Simulation summary

| crystal | symmetry | case | functional | result |
|---|---|---|---|---|
| Cu2 In1 Mg3 | P4/mmm | biaxial ε∥ = +0.75%, (001) plane | MS0 | average DOS within approximately ±0.2 eV of the Fermi level 0.290 states/eV per atom |
| N1 V2 Zr1 | P4/nmm | - | r²SCAN | average DOS within approximately ±0.2 eV of the Fermi level 0.828 states/eV per atom |
| Ag1 Pt1 Y2 | Fm-3m | - | optPBE-vdW | average DOS within approximately ±0.2 eV of the Fermi level 0.685 states/eV per atom; mean Fermi speed 5.161 10⁵ m/s; modulus of rigidity (Hill average) 31.53 GPa; VRH Young's modulus 84.70 GPa; elastic constant C11 129.6 GPa; elastic constant C12 70.04 GPa |
| Pt1 S3 Te1 Ti1 | P3m1 | - | HSE06+D3(BJ) | average DOS within approximately ±0.2 eV of the Fermi level 0.198 states/eV per atom; modulus of rigidity (Hill average) 31.68 GPa; VRH Young's modulus 78.59 GPa; elastic constant C11 140.1 GPa; elastic constant C12 39.42 GPa; elastic constant C13 26.62 GPa |
| ScNiAl | P63/mmc | - | WC | average DOS within approximately ±0.2 eV of the Fermi level 0.566 states/eV per atom |
| Al3 Cu1 Mo4 | P3m1 | keeping the Ti4CuAl3 lattice | HISS+SOC | average DOS within approximately ±0.2 eV of the Fermi level 0.553 states/eV per atom |
| As1 Cu2 | Immm | - | HSEsol | average DOS within approximately ±0.2 eV of the Fermi level 0.228 states/eV per atom; mean Fermi speed 9.505 10⁵ m/s |
| Bi1 In1 O2 | P6_3/mmc | - | DFT-LDA | average DOS within approximately ±0.2 eV of the Fermi level 0.144 states/eV per atom |